Computed values

| formula | symmetry | method | result |
|---|---|---|---|
| Zn2SeS | #115 | r2SCAN | main component V_zz of the EFG tensor at Zn -0.46 ×10²¹ V/m²; EFG asymmetry (Zn) 0.81; Zn quadrupolar coupling magnitude 1.34 MHz; highest nuclear quadrupole resonance frequency of zinc 0.367 MHz; main component V_zz of the EFG tensor at Se 3.17 ×10²¹ V/m²; EFG asymmetry (Se) 0.00 |
| K2HgZrI6 | R3 | r2SCAN+rVV10 | main component V_zz of the EFG tensor at Zr 0.41 ×10²¹ V/m²; EFG asymmetry (Zr) 0.00; Zr quadrupolar coupling magnitude 1.74 MHz; highest nuclear quadrupole resonance frequency of zirconium 0.522 MHz |
| LiNpSn2Cl8 | P-1 | r2SCAN+U | main component V_zz of the EFG tensor at Li -0.144 ×10²¹ V/m²; EFG asymmetry (Li) 0.88; Li quadrupolar coupling magnitude 0.139 MHz; highest nuclear quadrupole resonance frequency of lithium 0.078 MHz; main component V_zz of the EFG tensor at Sn -10.4 ×10²¹ V/m²; EFG asymmetry (Sn) 0.14 |
| Cu2VTe3 | C2/m | r2SCAN | main component V_zz of the EFG tensor at V 1.62 ×10²¹ V/m²; EFG asymmetry (V) 0.93; V quadrupolar coupling magnitude 2.04 MHz; highest nuclear quadrupole resonance frequency of vanadium 0.396 MHz |
| YMg2Al9 | #166 | r2SCAN | main component V_zz of the EFG tensor at Y 4.72 ×10²¹ V/m²; EFG asymmetry (Y) 0.00; main component V_zz of the EFG tensor at Mg -0.07 ×10²¹ V/m²; EFG asymmetry (Mg) 0.00; Mg quadrupolar coupling magnitude 0.339 MHz; highest nuclear quadrupole resonance frequency of magnesium 0.102 MHz |
| Sr3Ca2Bi3 | #193 | r2SCAN+rVV10 | main component V_zz of the EFG tensor at Sr -3.97 ×10²¹ V/m²; EFG asymmetry (Sr) 0.46; Sr quadrupolar coupling magnitude 29.3 MHz; highest nuclear quadrupole resonance frequency of strontium 4.80 MHz; main component V_zz of the EFG tensor at Ca 0.22 ×10²¹ V/m²; EFG asymmetry (Ca) 0.00 |
| BaSrCa3 | #63 | r2SCAN | main component V_zz of the EFG tensor at Ba 1.26 ×10²¹ V/m²; EFG asymmetry (Ba) 0.61; Ba quadrupolar coupling magnitude 7.20 MHz; highest nuclear quadrupole resonance frequency of barium 3.82 MHz; main component V_zz of the EFG tensor at Sr 2.25 ×10²¹ V/m²; EFG asymmetry (Sr) 0.31 |
| C22H30MgO10 | #2 | r2SCAN+rVV10 | main component V_zz of the EFG tensor at Mg -1.12 ×10²¹ V/m²; EFG asymmetry (Mg) 0.62; Mg quadrupolar coupling magnitude 5.40 MHz; highest nuclear quadrupole resonance frequency of magnesium 1.52 MHz |
| Ni6CuSb | #187 | r2SCAN | main component V_zz of the EFG tensor at Cu 0.53 ×10²¹ V/m²; EFG asymmetry (Cu) 0.27; Cu quadrupolar coupling magnitude 2.82 MHz; highest nuclear quadrupole resonance frequency of copper 1.43 MHz; main component V_zz of the EFG tensor at Sb -1.77 ×10²¹ V/m²; EFG asymmetry (Sb) 0.91 |
| Rb2PdSe2 | #71 | r2SCAN+rVV10 | main component V_zz of the EFG tensor at Rb 4.37 ×10²¹ V/m²; EFG asymmetry (Rb) 0.45; Rb quadrupolar coupling magnitude 14.1 MHz; highest nuclear quadrupole resonance frequency of rubidium 7.29 MHz; main component V_zz of the EFG tensor at Se -21.4 ×10²¹ V/m²; EFG asymmetry (Se) 0.19 |
| AgGeF6 | #2 | r2SCAN | main component V_zz of the EFG tensor at Ag -23.9 ×10²¹ V/m²; EFG asymmetry (Ag) 0.07; main component V_zz of the EFG tensor at Ge -7.86 ×10²¹ V/m²; EFG asymmetry (Ge) 0.06; Ge quadrupolar coupling magnitude 37.2 MHz; highest nuclear quadrupole resonance frequency of germanium 6.21 MHz |
| MgInAlO4 | #91 | r2SCAN | main component V_zz of the EFG tensor at Mg 0.28 ×10²¹ V/m²; EFG asymmetry (Mg) 0.26; Mg quadrupolar coupling magnitude 1.35 MHz; highest nuclear quadrupole resonance frequency of magnesium 0.400 MHz; main component V_zz of the EFG tensor at In -6.27 ×10²¹ V/m²; EFG asymmetry (In) 0.33 |
| Sc4W2In3C3 | #15 | r2SCAN | main component V_zz of the EFG tensor at W 19.8 ×10²¹ V/m²; EFG asymmetry (W) 0.45 |
| SrAu2In5 | Immm | r2SCAN | main component V_zz of the EFG tensor at Sr 5.45 ×10²¹ V/m²; EFG asymmetry (Sr) 0.05; Sr quadrupolar coupling magnitude 40.2 MHz; highest nuclear quadrupole resonance frequency of strontium 6.70 MHz |
| Na2CaCeF8 | #119 | r2SCAN | main component V_zz of the EFG tensor at F 3.48 ×10²¹ V/m²; EFG asymmetry (F) 0.23 |
| Ba2CrO4 | #62 | r2SCAN+U | main component V_zz of the EFG tensor at Cr 1.27 ×10²¹ V/m²; EFG asymmetry (Cr) 0.08; Cr quadrupolar coupling magnitude 4.59 MHz; highest nuclear quadrupole resonance frequency of chromium 2.30 MHz |
| La2Ru3RhGe4 | #115 | r2SCAN | main component V_zz of the EFG tensor at La -15.1 ×10²¹ V/m²; EFG asymmetry (La) 0.03; La quadrupolar coupling magnitude 75.4 MHz; highest nuclear quadrupole resonance frequency of lanthanum 16.2 MHz; main component V_zz of the EFG tensor at Rh 0.05 ×10²¹ V/m²; EFG asymmetry (Rh) 0.00 |
| C7H5Br2NO | #19 | r2SCAN+rVV10 | main component V_zz of the EFG tensor at O -14.1 ×10²¹ V/m²; EFG asymmetry (O) 0.26; O quadrupolar coupling magnitude 8.72 MHz; highest nuclear quadrupole resonance frequency of oxygen 2.58 MHz; main component V_zz of the EFG tensor at N -7.87 ×10²¹ V/m²; EFG asymmetry (N) 0.42 |
| Zr6SiBi2 | #189 | r2SCAN | main component V_zz of the EFG tensor at Si -2.49 ×10²¹ V/m²; EFG asymmetry (Si) 0.00; main component V_zz of the EFG tensor at Bi 5.97 ×10²¹ V/m²; EFG asymmetry (Bi) 0.00; Bi quadrupolar coupling magnitude 60.9 MHz; highest nuclear quadrupole resonance frequency of bismuth 10.2 MHz |
| PtGeS | #29 | r2SCAN | main component V_zz of the EFG tensor at Ge 12.7 ×10²¹ V/m²; EFG asymmetry (Ge) 0.05; Ge quadrupolar coupling magnitude 60.2 MHz; highest nuclear quadrupole resonance frequency of germanium 10.0 MHz; main component V_zz of the EFG tensor at S 0.74 ×10²¹ V/m²; EFG asymmetry (S) 0.71 |
| Sr2RhO4 | #142 | r2SCAN | main component V_zz of the EFG tensor at Sr 5.75 ×10²¹ V/m²; EFG asymmetry (Sr) 0.90; Sr quadrupolar coupling magnitude 42.4 MHz; highest nuclear quadrupole resonance frequency of strontium 6.58 MHz; main component V_zz of the EFG tensor at Rh 4.25 ×10²¹ V/m²; EFG asymmetry (Rh) 0.00 |
| Ag8ZnAl2 | #12 | r2SCAN | main component V_zz of the EFG tensor at Zn -0.77 ×10²¹ V/m²; EFG asymmetry (Zn) 0.60; Zn quadrupolar coupling magnitude 2.27 MHz; highest nuclear quadrupole resonance frequency of zinc 0.643 MHz; main component V_zz of the EFG tensor at Al -0.60 ×10²¹ V/m²; EFG asymmetry (Al) 0.07 |
| Mg2Ag2Zn3 | C2/m | r2SCAN | main component V_zz of the EFG tensor at Mg -0.65 ×10²¹ V/m²; EFG asymmetry (Mg) 0.76; Mg quadrupolar coupling magnitude 3.12 MHz; highest nuclear quadrupole resonance frequency of magnesium 0.858 MHz; main component V_zz of the EFG tensor at Ag 7.23 ×10²¹ V/m²; EFG asymmetry (Ag) 0.24 |
| Ca2Fe(BO3)2 | P-1 | r2SCAN+U | main component V_zz of the EFG tensor at Ca 1.21 ×10²¹ V/m²; EFG asymmetry (Ca) 0.18; Ca quadrupolar coupling magnitude 1.19 MHz; highest nuclear quadrupole resonance frequency of calcium 0.255 MHz; main component V_zz of the EFG tensor at Fe 16.1 ×10²¹ V/m²; EFG asymmetry (Fe) 0.09 |
| SrAl2O4 | #40 | r2SCAN | main component V_zz of the EFG tensor at Sr 6.18 ×10²¹ V/m²; EFG asymmetry (Sr) 0.22; Sr quadrupolar coupling magnitude 45.6 MHz; highest nuclear quadrupole resonance frequency of strontium 7.57 MHz; main component V_zz of the EFG tensor at Al 0.69 ×10²¹ V/m²; EFG asymmetry (Al) 0.53 |
| C20H30N2O6P2 | #2 | r2SCAN+rVV10 | main component V_zz of the EFG tensor at P -5.30 ×10²¹ V/m²; EFG asymmetry (P) 0.76; main component V_zz of the EFG tensor at N -9.55 ×10²¹ V/m²; EFG asymmetry (N) 0.25; N quadrupolar coupling magnitude 4.72 MHz; highest nuclear quadrupole resonance frequency of nitrogen 3.84 MHz |
| BaCe(AsO4)2 | #147 | r2SCAN | main component V_zz of the EFG tensor at Ba -3.17 ×10²¹ V/m²; EFG asymmetry (Ba) 0.00; Ba quadrupolar coupling magnitude 18.1 MHz; highest nuclear quadrupole resonance frequency of barium 9.06 MHz; main component V_zz of the EFG tensor at Ce -18.6 ×10²¹ V/m²; EFG asymmetry (Ce) 0.00 |
| Ti5Co4In | P4/mmm | r2SCAN | main component V_zz of the EFG tensor at In -7.53 ×10²¹ V/m²; EFG asymmetry (In) 0.00; In quadrupolar coupling magnitude 140 MHz; highest nuclear quadrupole resonance frequency of indium 23.4 MHz |
| Cs2BiInBr6 | #14 | r2SCAN+rVV10 | main component V_zz of the EFG tensor at Cs 2.45 ×10²¹ V/m²; EFG asymmetry (Cs) 0.65; Cs quadrupolar coupling magnitude 0.203 MHz; highest nuclear quadrupole resonance frequency of cesium 0.042 MHz; main component V_zz of the EFG tensor at Bi -2.78 ×10²¹ V/m²; EFG asymmetry (Bi) 0.27 |
| K4Ce3VO8 | R-3m | r2SCAN+U | main component V_zz of the EFG tensor at V 0.03 ×10²¹ V/m² |
| NaCdInCl6 | #163 | r2SCAN+rVV10 | main component V_zz of the EFG tensor at Na -0.056 ×10²¹ V/m²; EFG asymmetry (Na) 0.00; Na quadrupolar coupling magnitude 0.141 MHz; highest nuclear quadrupole resonance frequency of sodium 0.071 MHz; main component V_zz of the EFG tensor at Cd 1.30 ×10²¹ V/m²; EFG asymmetry (Cd) 0.00 |
| K2Pt(H2O2)(CN)4 | C2/c | r2SCAN | main component V_zz of the EFG tensor at K 1.90 ×10²¹ V/m²; EFG asymmetry (K) 0.76; K quadrupolar coupling magnitude 2.77 MHz; highest nuclear quadrupole resonance frequency of potassium 1.51 MHz; main component V_zz of the EFG tensor at O 27.9 ×10²¹ V/m²; EFG asymmetry (O) 0.74 |